Fe2Si (P-3m1), uniaxial strain ∥ [0001]: -1.6% by LDA => strain energy per atom 3.530 meV per atom, longitudinal stress in uniaxial tension (+) or compression (−) -7.312 GPa
MgNbPt2 (P4/mmm) by PBEsol+DMFT => calculated energy gap 0.0 eV
Ti2CN (C2/m), uniaxial strain ∥ [100]: +1.5% by r2SCAN => calculated energy gap 0.0 eV
W4Te7S (Pm), -1.5% biaxial strain in the (001) plane by HSEsol => calculated energy gap 0.0 eV
HfTi2VN4 (Cm), in the HfZr2VN4 lattice by r2SCAN => net spin moment 0.0 μB/atom
Hf4Pt4InGaSb2 (I-4) by HSE06 => lowest photon energy hν with α ≥ 10 μm⁻¹ 2.279 eV, optical reflectivity at a wavelength of 589 nm 40.83 %, n at 589 nm 4.525, imaginary refractive index (589 nm) 0.259, n at 193 nm 2.155, imaginary refractive index (193 nm) 1.883
Zr2FeZn3 (P63/mmc) by MACE-MPA-0 (machine-learned potential) => formation energy per atom -0.2 eV atom⁻¹
Ti2N2Se (P-3m1), in the Ti2N2S lattice by MACE-MPA-0 (machine-learned potential) => C44 85.82 GPa, polycrystalline Poisson's ratio ν (Hill average) 0.335, longitudinal acoustic velocity (polycrystalline average) 7.108 km s⁻¹, polycrystalline shear wave velocity 3.539 km s⁻¹, Debye temperature derived from elastic moduli 512.9 K
B3 BeS, (111) biaxial strain, ε = +0.75% by r2SCAN => mean atomic volume 15 Å³ per atom
Ti3ZnIn2 (P4/mmm) by LDA => formation energy per atom -0.2 eV atom⁻¹
CoPtNiSi3 (Pmm2), +0.5% biaxial strain in the (100) plane by PET-OMat-S (machine-learned potential) (remark: doubtful: it relaxed to a cell whose proportions differ from the given one's by over 8%) => strain energy per atom 0.039 meV per atom, average in-plane stress (tensile positive) 0.131 GPa
Zn7Cu (Fmmm) by HSE06 => mean atomic volume 15 Å³ per atom
ZrRh2Cu (I4/mmm) by MS2 => calculated energy gap 0.0 eV
Al6W5Ru (Immm) by PBEsol => mean atomic volume 15 Å³ per atom
WCo4Ga3 (P4/mmm) by PET-OMat-S (machine-learned potential) => lowest optical-branch frequency at the BZ center (negative for an imaginary mode) 80.25 cm⁻¹
WMoCo8Al2 (P3m1) by SevenNet-l3i5 (machine-learned potential) => bulk modulus B 202 GPa